When a Ga atom (neighbours O at 1.79, 1.80 and 1.84 Å; nearest metal Zn at 2.85 Å; 1.9 Å from the defect) at an O vacancy (charge +1; the missing O was bonded to 2 In and 1 Ga; nearest metals In at 1.6 Å, Ga at 1.9 Å, Zn at 2.5 Å, In at 2.8 Å and Ga at 3.0 Å) in InGaZnO4 (amorphous, low density, 4.75 g/cm³) is calculated with HSE06 on r²SCAN geometries (remark: a learned potential made the glass; this form is never the stable one in HSE06), the integrated s spin density within the atom's PAW sphere is 0.022 electrons, the np↑ − np↓ within the atomic PAW sphere is 0.058 electrons and the nd↑ − nd↓ in the atom's PAW sphere is 0.017 electrons.